First-principles data

1. monoclinic PtPdIn [No. 12], neutral V(Pt) center (next to 6 In, 4 Pd and 2 Pt), simulation box of 36 atoms: r²SCAN density of states within about 0.4 eV of the Fermi level 0.351 states/eV per atom
2. rhombohedral Na2AgSbCl6 [No. 146], Mg(Ag) center, 1 in every 4 substituted: DFT-LDA (remark: doubtful: the moment doesn't fit the electron count, so bands are partly filled on this k-mesh) net spin moment of the cell 0.750 μB, largest spin moment on one atom 0.202 μB
3. monoclinic Na2CaZn2O4 [No. 12]: r²SCAN lattice constant a 11.11 Å, lattice constant b 3.351 Å, lattice constant c 8.155 Å
4. tetragonal TaMo [No. 99], (110) facet, 6.8 Å thick film: HSE density of states within about 0.2 eV of the Fermi level 0.885 states/eV per atom
5. rhombohedral ordered Mg0.4Zn0.6Se0.8Te0.2 [No. 160], (11-20) facet, 8.2 Å thick film: HSEsol+SOC ionization energy 6.2 eV
6. elpasolite K2NaCuF6: SevenNet-l3i5 (machine-learned potential) (remark: not the ground state) volume 15 Å³/atom
7. LaPt4Ni [P-31m], Ir substituting for Pt (6-fold site), 1 in 24: GGA-PBEsol density of states within about 0.4 eV of the Fermi level 0.765 states/eV per atom
8. W4MoC5 [P-6m2]: HSE density of states within about 0.4 eV of the Fermi level 0.116 states/eV per atom, shear modulus (Hill average) 307.6 GPa, Young's modulus (Hill average) 741.4 GPa, elastic constant C11 759.0 GPa, elastic constant C12 262.5 GPa, elastic constant C13 173.7 GPa